Computed values

Calculations on TiIrPd2Si4 (Pm, no. 6) (-2% (001) biaxial strain) with DFT-PBE yield a D(E) averaged from about 0.2 eV below to about 0.2 eV above EF of 0.292 states/eV per atom. With BLYP, we obtain for Zr3Si3Sb8 (P-6, no. 174) a calculated band-gap energy of 0.00 eV. With DFT (r2SCAN), we obtain for Ti3CrW2N6 (P-6, no. 174) (remark: doubtful) a D(E) averaged from about 0.4 eV below to about 0.4 eV above EF of 0.247 states/eV per atom. Calculations on NbW3CN3 (P3m1) with PET-MAD-S 1.6 (machine-learned potential) (remark: without LO-TO splitting) yield a highest-frequency Γ mode without LO–TO splitting of 651 cm⁻¹. Calculations on cubic double perovskite Ba2BiTaO6 (under uniaxial strain of +1% in the [001] direction) with DFT-PBE yield a mass density of 7.685 g cm⁻³, a mean nearest-neighbor separation of 2.250 angstrom, a smallest first-neighbour distance of oxygen of 2.000 angstrom, a d_max from O to its first coordination shell of 2.016 angstrom and a ⟨ε⊥⟩ of -0.207 %. With DFT-PBE, we obtain for an ultrathin sheet of TlGaTe2 (uniaxially strained in-plane by +0.75%, normal to a shortest lattice vector) (remark: doubtful) an EA of 4.02 eV. Calculations on LuVCd (Fmm2, no. 42) with DFT-PBEsol yield a D(E) averaged from about 0.4 eV below to about 0.4 eV above EF of 0.681 states/eV per atom and a maximum site-projected spin moment of 2.369 μ_B. With DFT-PBEsol, we obtain for Bi2TaNbO8 (Pm, no. 6) a calculated band-gap energy of 2.06 eV.